First-principles data

Q: What does DFT-r2SCAN give for Sr2NiIr3 (space group P6_3/mmc)?
A: The formation enthalpy is -0.22 eV per atom.

Task: estimate the DFT-r2SCAN result for Y2GaAs (space group Pmmn).
Answer: formation enthalpy -1.28 eV per atom

Q: What does DFT-r2SCAN give for Pd6Sn2Sb (space group P-62m)?
A: The formation enthalpy is -0.50 eV per atom.

Task: estimate the r²SCANh result for Na8Li3Au5O8 (space group Amm2).
Answer: formation enthalpy -1.20 eV per atom

Q: What does r²SCAN+rVV10 give for RaThBr6 (space group Pc)?
A: The formation enthalpy is -2.12 eV per atom.

Task: estimate the r²SCAN+U result for Cs4Mn3Br12 (space group Cmmm).
Answer: formation enthalpy -1.49 eV per atom

Q: What does DFT-r2SCAN give for Cu5Fe3S6Cl2 (space group P-4m2)?
A: The formation enthalpy is -0.56 eV per atom.

Task: estimate the DFT-r2SCAN result for gamma-VH2.
Answer: formation enthalpy -0.24 eV per atom